Computed values

At the r2SCAN+rVV10 level, a (21-34)-oriented surface of Mg3TeO6 (magnesium orthotellurate) (R-3) shows a specific surface energy of 1.69 J/m².

According to r²SCAN, a (10-17)-oriented calcite-type scandium borate surface has a specific surface energy of 1.21 J/m².

At the r2SCAN+rVV10 level, a (111)-oriented K5ThF9 surface (Cmc2_1) shows a specific surface energy of 0.43 J/m².

At the r2SCAN+rVV10 level, a (40-1)-oriented Zr2ON2 surface (C2/m) shows a specific surface energy of 1.63 J/m².

According to r²SCAN, the (20-1) surface of Y2Ni (C2/m) has a specific surface energy of 0.78 J/m².

According to GGA-PBEsol, a (001)-oriented CeOs2Si2 surface (I4/mmm) has a specific surface energy of 1.71 J/m².

At the r2SCAN+rVV10 level, a (100)-oriented ordered Mg0.5Zn0.5GeAs2 surface (I-4) shows a specific surface energy of 0.84 J/m².

According to r²SCAN, the (0001) surface of LiGeSbTe3 (P3m1) has a specific surface energy of 0.28 J/m².